Simulation summary

Crystal; Space group; Case; Method; Remark; Result
HfCoAs; Pnma; -; r²SCAN; -; average DOS within approximately ±0.4 eV of the Fermi level 0.394 states/eV per atom
SrGaAlS4; P4/nbm; Sn substituting for Al, 1 in 4; PBEsol; -; substitution energy 3.31 eV
WRh3; P63/mmc; Cr substituting for W, 1 in 6; PBEsol; -; "average DOS within approximately ±0.4 eV of the Fermi level 0.783 states/eV per atom; electron spin polarization in an energy window around EF 13.11 %; total spin moment per cell 1.158 Bohr magnetons; largest local magnetic moment (spin contribution) 1.578 Bohr magnetons"
tetragonal zircon BiVO4; I41/amd; W substituting for V, 12.5% W; HSE06; -; "calculated HOMO-LUMO energy gap ΔEHL 2.102 eV; total spin moment per cell 1 Bohr magnetons; largest local magnetic moment (spin contribution) 0.770 Bohr magnetons"
(1 0 0)-oriented CaCoMnGe2 surface; I-4m2; 5.9 Å thick; PBEsol+DMFT; -; "largest persistent d-electron local moment in the paramagnet 3.287 Bohr magnetons; largest instantaneous d-electron local moment 3.469 Bohr magnetons"
SrMg2Pd; Cmcm; Ca substituting for Sr, 1 in 8; r2SCAN+SOC; -; average DOS within approximately ±0.4 eV of the Fermi level 0.523 states/eV per atom
TaNb2Al9; C2/m; -; MACE-MPA-0 (machine-learned potential); -; cell volume per atom 15.4 Å3/atom
BaCu2In; R-3m; -; PBEsol; without LO-TO splitting; highest optical phonon frequency at Γ 201 1/cm